Calculated properties

According to DFT-LDA, orthorhombic GaGeMn6 (space group No. 38) has a net magnetization of 1.0 μ_B/atom.
At the PBEsol+SOC level, tetragonal Fe2Ir3Zn(101) surface (space group No. 123) (5.2 Å film) shows a net magnetization of 1.0 μ_B/atom.
At the DFT-LDA level, cubic Co2MnZn (space group No. 225) shows a net magnetization of 0.8 μ_B/atom.
According to r2SCAN meta-GGA, monoclinic Br6K2Ru(110) surface (space group No. 12) (11.7 Å film) has a net magnetization of 0.2 μ_B/atom.
At the SCAN+rVV10 level, tetragonal CaFeSn3(100) surface (space group No. 107) (9.4 Å film) (remark: doubtful: the cells may differ in a second way, such as a distortion that only some of them made, so their differences needn't come from the stated change) shows a net magnetization of 0.4 μ_B/atom.
At the r2SCAN meta-GGA level, hexagonal Cu2Ni7(10-10) surface (space group No. 189) (11.7 Å film) shows a net magnetization of 0.5 μ_B/atom.
At the r2SCAN meta-GGA level, tetragonal GeLaTi(100) surface (space group No. 129) (4.1 Å film) shows a net magnetization of 0.4 μ_B/atom.
According to DFT (PBEsol), the (100) surface of TlCuBiCl6 (space group C2) (13.8 Å film) has a net magnetization of 0.1 μ_B/atom.
At the r2SCAN meta-GGA level, a film with its surfaces parallel to the (001) planes of Au2Ni (about 13 Å thick, with Pd for the outermost Au) shows a net magnetization of 0.3 μ_B/atom.
According to HSE06 hybrid DFT, orthorhombic BiFeO4 (space group No. 65) has a net magnetization of 0.8 μ_B/atom.
At the HSE06 hybrid DFT level, the (10-10) surface of RhCo2NiAl4 (space group R-3m) (4.7 Å film) shows a net magnetization of 0.4 μ_B/atom.
At the vdW-DF-cx level, monoclinic CCr2Sc2Si2(100) surface (space group No. 12) (8.5 Å film) shows a net magnetization of 0.4 μ_B/atom.
At the rev-vdW-DF2+U+SOC level, the (010) surface of Ta2VO6 (space group C2/m) (3.7 Å film) shows a net magnetization of 0.3 μ_B/atom.
According to HSE06 hybrid DFT, orthorhombic ClCr2ISe2 (space group No. 25) has a net magnetization of 1.0 μ_B/atom.
At the DFT-LDA level, tetragonal Al2Co3Ti (space group No. 123) shows a net magnetization of 0.0 μ_B/atom.
At the r2SCAN meta-GGA level, a sheet of Ti2ZrMoTe8 (space group P2/m) (1 layer) (remark: not the ground state) shows a net magnetization of 0.2 μ_B/atom.
According to r2SCAN meta-GGA, trigonal CoRh5(10-10) surface (space group No. 164) (9.2 Å film) has a net magnetization of 0.5 μ_B/atom.
At the DFT (PBEsol) level, orthorhombic KLaMnO5Y (space group No. 44) shows a net magnetization of 0.4 μ_B/atom.
According to DFT (PBEsol), the (001) surface of HfMn4As2 (space group P42/mnm) (9.4 Å film) (remark: doubtful) has a net magnetization of 0.4 μ_B/atom.
At the HSE06 hybrid DFT level, hexagonal GdPPt(11-20) surface (space group No. 187) (10.3 Å film) shows a net magnetization of 2.4 μ_B/atom.
According to DFT (PBEsol), orthorhombic EuIrSn2(010) surface (space group No. 63) (5.5 Å film) has a net magnetization of 1.7 μ_B/atom.
At the r2SCAN meta-GGA level, BaSr2Fe2SnO9 (space group P-3m1) shows a net magnetization of 0.5 μ_B/atom.
At the LDA+U level, Heusler Cu2InNd(110) surface (4.7 Å film) shows a net magnetization of 0.8 μ_B/atom.
According to HSE06 hybrid DFT, tetragonal Cd4FeOSe4(100) surface (space group No. 82) (13.6 Å film) has a net magnetization of 0.4 μ_B/atom.
At the r2SCAN meta-GGA level, a film with its surfaces parallel to the (010) planes of Ag2AlMn2S6 (about 10 Å thick (on the ordered crystal's own axes), with O for the outermost S) shows a net magnetization of 0.6 μ_B/atom.
According to r2SCAN+D3(BJ), an ultrathin sheet of rhombohedral HfS6VZr (space group No. 146) (1 layer) has a net magnetization of 0.1 μ_B/atom.
At the DFT (PBEsol) level, a film with its surfaces parallel to the (100) planes of CrP (about 9 Å thick, with Mn for the outermost Cr) shows a net magnetization of 0.5 μ_B/atom.
According to DFT (PBEsol), the (100) surface of HfCo4As2 (space group P42/mnm) (3.5 Å film) has a net magnetization of 0.8 μ_B/atom.
According to HSE12s, tetragonal Co4Fe3Ni (space group No. 115) has a net magnetization of 2.2 μ_B/atom.
According to HSE06 hybrid DFT, tetragonal Ni8Ru(100) surface (space group No. 139) (11.2 Å film) has a net magnetization of 1.0 μ_B/atom.
According to DFT (PBEsol), tetragonal Fe4NiPd4 (space group No. 139) has a net magnetization of 1.5 μ_B/atom.
At the DFT-LDA level, cubic Cl6Cs2KMo (space group No. 225) shows a net magnetization of 0.3 μ_B/atom.